r²SCAN shifted to the HSE06 gap predicts that KBeH3 [P21/c] has an E_onset (direct absorption, α = 1/μm) of 5.84 eV, a calculated blueshift of the absorption onset from the bandgap of 0.52 eV, an E_onset (direct absorption, α = 10/μm) of 6.48 eV, an α_direct at λ = 589 nm of 0.00 per μm and an ideal solar cell efficiency for a 0.5 μm thick absorber with direct absorption only of 0.0 %.

r²SCAN+rVV10 shifted to the HSE06 gap predicts that BaTl₂I₄ [Cmmm] has an E_onset (direct absorption, α = 1/μm) of 3.08 eV, a calculated blueshift of the absorption onset from the bandgap of 0.46 eV, an E_onset (direct absorption, α = 10/μm) of 3.69 eV, an α_direct at λ = 589 nm of 0.00 per μm and an ideal solar cell efficiency for a 0.5 μm thick absorber with direct absorption only of 4.0 %.

r²SCAN+rVV10 shifted to the HSE06 gap predicts that PbIn2Br6 [R3] has an E_onset (direct absorption, α = 1/μm) of 3.24 eV, a calculated blueshift of the absorption onset from the bandgap of 0.54 eV, an E_onset (direct absorption, α = 10/μm) of 4.24 eV, an α_direct at λ = 589 nm of 0.00 per μm and an ideal solar cell efficiency for a 0.5 μm thick absorber with direct absorption only of 1.8 %.

r²SCAN+rVV10 shifted to the HSE06 gap gives C₉H₉BN₆O₃ [P6₃/m] an E_onset (direct absorption, α = 1/μm) of 4.61 eV, a calculated blueshift of the absorption onset from the bandgap of 0.12 eV, an E_onset (direct absorption, α = 10/μm) of 4.68 eV, an α_direct at λ = 589 nm of 0.00 per μm and an ideal solar cell efficiency for a 0.5 μm thick absorber with direct absorption only of 0.0 %.

r²SCAN shifted to the HSE06 gap gives Nb₂Ca₂O₇ [P1̄] an E_onset (direct absorption, α = 1/μm) of 5.80 eV, a calculated blueshift of the absorption onset from the bandgap of 0.07 eV, an E_onset (direct absorption, α = 10/μm) of 6.15 eV, an α_direct at λ = 589 nm of 0.00 per μm and an ideal solar cell efficiency for a 0.5 μm thick absorber with direct absorption only of 0.0 %.

r²SCAN+rVV10 shifted to the HSE06 gap gives C18H24N10O12Zn [P-1] an E_onset (direct absorption, α = 1/μm) of 4.01 eV, a calculated blueshift of the absorption onset from the bandgap of 0.11 eV, an E_onset (direct absorption, α = 10/μm) of 4.27 eV, an α_direct at λ = 589 nm of 0.00 per μm and an ideal solar cell efficiency for a 0.5 μm thick absorber with direct absorption only of 0.0 %.

r²SCAN+U shifted to the HSE06 gap gives CrY₂SbO₇ [Imma] an E_onset (direct absorption, α = 1/μm) of 4.59 eV, a calculated blueshift of the absorption onset from the bandgap of 1.06 eV, an E_onset (direct absorption, α = 10/μm) of 5.80 eV, an α_direct at λ = 589 nm of 0.00 per μm and an ideal solar cell efficiency for a 0.5 μm thick absorber with direct absorption only of 0.0 %.

r²SCAN+U shifted to the HSE06 gap gives KNiAl2(PO4)3·2H2O [C2/c] an E_onset (direct absorption, α = 1/μm) of 6.09 eV, a calculated blueshift of the absorption onset from the bandgap of 0.04 eV, an E_onset (direct absorption, α = 10/μm) of 8.55 eV, an α_direct at λ = 589 nm of 0.00 per μm and an ideal solar cell efficiency for a 0.5 μm thick absorber with direct absorption only of 0.0 %.

r²SCAN shifted to the HSE06 gap gives ScPrS₃ [Pnma] (remark: 4f levels left out) an E_onset (direct absorption, α = 1/μm) of 3.02 eV, a calculated blueshift of the absorption onset from the bandgap of 0.15 eV, an E_onset (direct absorption, α = 10/μm) of 3.35 eV, an α_direct at λ = 589 nm of 0.00 per μm and an ideal solar cell efficiency for a 0.5 μm thick absorber with direct absorption only of 4.5 %.

r²SCAN+U shifted to the HSE06 gap predicts that Sr2VF7 [P21/c] has an E_onset (direct absorption, α = 1/μm) of 7.35 eV, a calculated blueshift of the absorption onset from the bandgap of 2.91 eV, an E_onset (direct absorption, α = 10/μm) of 8.20 eV, an α_direct at λ = 589 nm of 0.00 per μm and an ideal solar cell efficiency for a 0.5 μm thick absorber with direct absorption only of 0.0 %.

r²SCAN+rVV10 shifted to the HSE06 gap predicts that C₁₁H₁₂N₄ [C2/c] has an E_onset (direct absorption, α = 1/μm) of 4.76 eV, a calculated blueshift of the absorption onset from the bandgap of 0.11 eV, an E_onset (direct absorption, α = 10/μm) of 4.81 eV, an α_direct at λ = 589 nm of 0.00 per μm and an ideal solar cell efficiency for a 0.5 μm thick absorber with direct absorption only of 0.0 %.

r²SCAN+rVV10 shifted to the HSE06 gap predicts that C₇H₇ClN₄ [P2₁/c] has an E_onset (direct absorption, α = 1/μm) of 5.27 eV, a calculated blueshift of the absorption onset from the bandgap of 0.06 eV, an E_onset (direct absorption, α = 10/μm) of 5.42 eV, an α_direct at λ = 589 nm of 0.00 per μm and an ideal solar cell efficiency for a 0.5 μm thick absorber with direct absorption only of 0.0 %.